Formula; Symmetry; Method; Permittivity at 633 nm (ε1); Permittivity at 633 nm (ε2)
La3Ir2Ga3; C2/m; r²SCAN; -1.0; 21